DFT results

We ran MACE-MPA-0+D3(BJ) (machine-learned potential) on ZrTiHfS6 (space group Cm, no. 8) and found that its wavenumber of the lowest-lying optical phonon at the Brillouin zone centre (negative if imaginary) is 48.70 cm^-1. We ran PBEsol on Sr$_{2}$AlNbO$_{6}$ (strontium aluminum niobium oxide) (space group Fm$\bar{3}$m) and found that its wavenumber of the lowest-lying optical phonon at the Brillouin zone centre (negative if imaginary) is -35.49 cm^-1. We ran MACE-MPA-0 (machine-learned potential) on Ba$_{2}$Ca$_{2}$As$_{2}$O (space group I4/mmm) and found that its wavenumber of the lowest-lying optical phonon at the Brillouin zone centre (negative if imaginary) is 62.58 cm^-1. We ran r²SCAN on InAl3P2As2 (space group R3m) (+2% biaxial strain in the (0001) plane, other dimensions held) and found that its wavenumber of the lowest-lying optical phonon at the Brillouin zone centre (negative if imaginary) is 56.38 cm^-1, its mean electronic dielectric constant ε$_{∞}$ is 8.484 and its n$_{∞}$ (orientational average) is 2.913. We ran PET-OMat-S (machine-learned potential) on intermetallic SrYZn$_{2}$Ga$_{2}$ (space group P$\bar{3}$m1) and found that its wavenumber of the lowest-lying optical phonon at the Brillouin zone centre (negative if imaginary) is 75.33 cm^-1. When Ga$_{4}$AlAs$_{3}$N$_{2}$ (space group C2) is calculated with PBEsol, the wavenumber of the lowest-lying optical phonon at the Brillouin zone centre (negative if imaginary) is 99.93 cm^-1. When Sr$_{2}$OI$_{2}$ (space group Ibam) (+2% (100) biaxial strain, out-of-plane dimension fixed) is calculated with r²SCAN+D4, the wavenumber of the lowest-lying optical phonon at the Brillouin zone centre (negative if imaginary) is 39.32 cm^-1, the mean electronic dielectric constant ε$_{∞}$ is 3.606 and the n$_{∞}$ (orientational average) is 1.899. We ran PBEsol on TlSbF$_{6}$ (space group C2/m) (+1% biaxial strain parallel to (001)) and found that its wavenumber of the lowest-lying optical phonon at the Brillouin zone centre (negative if imaginary) is 21.37 cm^-1, its mean electronic dielectric constant ε$_{∞}$ is 2.248 and its n$_{∞}$ (orientational average) is 1.499.